DFT-PBEsol predicts that ilmenite-type CoVO₃ (space group R-3) (remark: doubtful) has a formation energy per atom of -1.78 eV per atom.